DFT results

With DFT (PBEsol), we obtain for orthorhombic antipolar ZrO₂ (space group No. 61, Pbca) containing lanthanum on 12.5% of its cation sites and charge-balancing oxygen vacancies on 3.12% of its O sites (-2% biaxial strain relative to the polar phase's (001) plane, lowest-energy orientation for this phase, one Zr₂₈La₄O₆₂ SQS cell) (remark: not checked against measurements) a shortest edge of the pseudocubic cell of 5.025 Å, a middle edge of the pseudocubic cell of 5.152 Å and a longest edge of the pseudocubic cell of 5.307 Å.

With r2SCAN on HSE06 geometries, we obtain for C on Al's site next to Y on Al's site in α-Al2O3 (R-3c) (charge 0, spin 1/2, about C1 symmetry, nucleus: O with 1 C at 1.39 Å and 3 Al at 1.99 to 2.20 Å, 1.39 Å from the atom with the most spin) (remark: in a test radical the isotropic part was over 25% off the all-electron value) an isotropic ¹⁷O hyperfine coupling a of -23.4 MHz and an axial ¹⁷O hyperfine coupling b (A∥ = a + 2b) of -13.8 MHz.

Calculations on C on O's site with added H near the interface of amorphous SiO2 on β-Ga2O3(-201) (3.2 Å into the β-Ga2O3 from interface 1) with HSE06 hybrid DFT (remark: one site in one model; includes a wider rearrangement of the stack; an unsure charge correction; the passivant doesn't stay bonded at the defect; its depth differs with its charge; not checked against measurements) yield a binding energy (positive if bound) relative to a free H atom (charge +5 before and after) of 4.82 eV and a binding energy (positive if bound) relative to a free H atom (Fermi level at mid-gap of β-Ga2O3) of 5.66 eV.

With DFT (PBEsol), we obtain for Mn at the Σ11 (113)[1-10] symmetric tilt grain boundary in bcc Mo (1.01 solute atoms per nm²) (remark: the same calculation in r2SCAN missed its lab check) a segregation energy from its most stable site in bulk Mo (negative if bound) (most stable site) of -1.17 eV.

With RPBE, we obtain for diffusion of the pair of substitutional Cu and a vacancy on Si sites along the Σ11 (113)[1-10] symmetric tilt grain boundary in fluorite NiSi2 (remark: not checked against measurements) a migration barrier (along [1-10]) of 1.12 eV, a migration barrier (along [33-2]) of 1.74 eV, a migration barrier in the easiest direction minus the bulk's of -0.21 eV and a migration barrier in the easiest direction minus the bulk's, plus the segregation energy of -0.30 eV.

With HSE06 hybrid DFT, we obtain for a nearest-neighbor Ga_In–Ga_In pair in cubic diindium trioxide (charge +1, spin 1/2, on the In site with 6 O at a mean 2.18 Å and the In site with 6 O at a mean 2.19 Å, about C1 symmetry, nucleus: In with 6 O at 2.13 to 2.21 Å, 2.19 Å from the atom with the most spin) a quadrupole coupling eQVzz/h of ¹¹⁵In of -93.9 MHz, a field-gradient asymmetry η of 0.25, a net spin on the atom (in its Voronoi cell) of -0.009 electrons, a net s spin on the atom (in its PAW sphere) of -0.005 electrons, a net p spin on the atom (in its PAW sphere) of -0.007 electrons and a net d spin on the atom (in its PAW sphere) of -0.001 electrons.

Calculations on an In atom (bonded to 6 O; 3.86 Å from the defect) at an O vacancy (charge +2; the missing O was bonded to 4 In; nearest metals In at 2.1 Å, In at 2.2 Å, In at 2.5 Å, In at 2.7 Å and In at 3.0 Å) in a-InGaZnO (In:Ga:Zn = 10:1:1) with LAK on r2SCAN geometries (remark: such values missed their lab check, which had only other elements; a learned potential made the glass; includes a lasting rearrangement of the glass) yield a quadrupole coupling C_Q of ¹¹⁵In of -175 MHz.

Calculations on a C atom (bonded to 3 H and N; one of 2 alike) of intact adsorbed HNMe2 on fluorinated monoclinic HfO₂(1̄11) surface (18.3 F/nm²) (coverage = 0.76/nm2) with r2SCAN ΔSCF on r2SCAN+rVV10 geometries (remark: its lab check passed, but had no case like this; the surface is metastable, as it has a lower form; a bond of the surface opens) yield a core-level C 1s binding energy (from the vacuum level of the adsorbate-free surface, calibrated to one measured line) of 291.62 eV.

With r2SCAN meta-GGA, we obtain for an In atom (bonded to 6 O; 3.08 Å from the defect) at interstitial H (charge -1; as a hydroxyl; nearest metals Ga at 2.4 Å, Zn at 2.5 Å, In at 2.6 Å, Zn at 2.8 Å and Zn at 2.8 Å) in a-InGaZnO (In:Ga:Zn = 1:3:2) (remark: not checked against measurements; a learned potential made the glass; metals trap two of the electrons, and in HSE06 such forms are almost never as stable as charge +1; without the cell's charged background, about 0.2 eV higher per unit of positive charge; with the core hole its sign may differ) an initial-state In 1s binding-energy shift (relative to its element's mean in the defect-free film) of -0.54 eV and an initial-state In 1s binding-energy shift (relative to the same atom without the defect) of -0.19 eV.

Calculations on V_O-mediated C_O diffusion in wurtzite beryllium monoxide (path: the lowest for long-range travel within one plane, charge -2) with DFT (PBEsol) (remark: a rival form or path lies close; not checked against measurements) yield a migration volume (positive if pressure raises the barrier) of 6.2 Å³, a slope of the migration barrier with tensile biaxial strain in the (001) plane of -149 meV/%, a slope of the migration barrier with tensile strain under uniaxial stress along [100] (minimum over orientations) of -135 meV/% and a slope of the migration barrier with tensile strain under uniaxial stress along [100] (maximum over orientations) of 4 meV/%.

Calculations on SiH₄_ads + Br_ads → SiH₃_ads + HBr_ads on the Si-terminated tetragonal MoSi₂(112) surface pre-covered by 6.5 bromine atoms per square nanometre (simulation cell of 1.24 nm² in the surface plane) with harmonic transition-state theory on rev-vdW-DF2 (remark: this method missed its lab check on clean surfaces' barriers; the surface itself rearranges; the layer rearranges into a higher form than its reference, and a lower one may exist; the layer has a lower arrangement that the search missed) yield a log10 of the backward rate constant in s⁻¹ (300 °C, per site at unit coverages) of 2.4.

With LAK on r2SCAN geometries, we obtain for an O atom (bonded to 3 In; 3.29 Å from the defect) at an O vacancy holding two H (charge 0; as two H on metals; the missing O was bonded to 2 In and 1 Ga; nearest metals Ga at 1.8 Å, In at 2.1 Å, In at 2.5 Å, Ga at 3.0 Å and Zn at 3.0 Å) in a-InGaZnO (In:Ga:Zn = 2:3:1) (remark: such values missed their lab check; a learned potential made the glass) a quadrupole coupling C_Q of ¹⁷O of 5.51 MHz.